* monoclinic HfO2 (space group P21/c), Pd on Hf's site, net spin 2 μB at charge +2 and 1 μB at charge +1: HISS (remark: such values missed their lab check) emission FWHM at 0 K for electron capture in charge state +2 0.47 eV